Computed values

Within r²SCAN, a neutral manganese vacancy (6-fold site) in Nb6Mn3O11 (space group P-3m1, #164) (40-atom supercell) (remark: not the ground state) is found to have an average outward displacement of the defect's nearest neighbors of 0.113 angstrom and a maximum displacement of a host atom from its unrelaxed position of 0.115 angstrom.
Within PET-OMat-S (machine-learned potential), a tin-for-arsenic substitution (site 3 of 3) in Y2CoNi3As4 (space group C222, #21) (on 1 of 12 sublattice sites) is found to have a ΔE_sub of 0.94 eV.
Within HSE, Rb4I3BrF4 (space group Amm2, #38) is found to have a ΔEf of -1.87 eV per atom.
A zinc-for-aluminum substitution in YGaAl2 (space group P4/mmm, #123) (on 1 of 16 sublattice sites) was studied in r2SCAN+rVV10, where its ΔE_sub equals 0.03 eV.